Computed values

We ran MACE-MPA-0 (machine-learned potential) on orthorhombic Pd2CaSrO6 [Amm2] and found that its bulk modulus is 122 GPa.
We ran EAM (force field) on tetragonal Cu5AgNi [I4mm] and found that its bulk modulus is 115 GPa.
We ran r2SCAN meta-GGA on tetragonal Bi2Ca3Sr2O2 [P-4m2] and found that its bulk modulus is 51 GPa.
We ran PET-OMat-S+D3(BJ) (machine-learned potential) on Ru2AlGa3 [C2] and found that its bulk modulus is 172 GPa.
We ran MACE-MPA-0 (machine-learned potential) on monoclinic Sn2Zn2GeO8 [C2/m] and found that its bulk modulus is 55 GPa.
When monoclinic SnGe2SiSe4S4 [P2] is calculated with PET-OMat-S (machine-learned potential), the bulk modulus is 15 GPa.
When Ga2SeS [Cm] is calculated with PET-MAD-S 1.6+D3(BJ) (machine-learned potential), the bulk modulus is 34 GPa.
When KNaCdSnS4 [I-4] is calculated with DFT (PBEsol), the bulk modulus is 26 GPa.
When orthorhombic SnBa3Cl2 [Immm] is calculated with PET-OMat-S (machine-learned potential), the bulk modulus is 18 GPa.
When monoclinic GaCuV2 [P21/m] is calculated with PET-OMat-S (machine-learned potential), the bulk modulus is 136 GPa.
Measurements on Ta (Im-3m) find a bulk modulus of 200 GPa (298 K, isothermal). We ran r2SCAN meta-GGA on bcc elemental tantalum and found that its bulk modulus is 201 GPa.
We ran DFT (PBEsol) on Sr4MgZnSb4 [Cm] and found that its bulk modulus is 35 GPa.
We ran SevenNet-0 (machine-learned potential) on trigonal PbGeTeO6 [P312] and found that its bulk modulus is 95 GPa.
When trigonal Al2Ga3InN6 [P31m] is calculated with PET-MAD-S 1.6 (machine-learned potential), the bulk modulus is 186 GPa.
When rhombohedral Ga5NP3As [R3m] is calculated with PET-OMAD-S+D3(BJ) (machine-learned potential), the bulk modulus is 90 GPa.
When KLiSe [P4/nmm] is calculated with PET-MAD-S 1.6 (machine-learned potential), the bulk modulus is 25 GPa.